Computed values

DFT (PBE) run on RbAgO (I4/mmm), -1.5% biaxial strain in the (001) plane (remark: doubtful) finished: hole mass (harmonic mean over directions) = 3.500 m_e
r2SCAN meta-GGA run on corundum-type indium(III) oxide, shear strain of +1.5% between the [1-100] and [0001] directions (remark: doubtful) finished: hole mass (harmonic mean over directions) = 1.622 m_e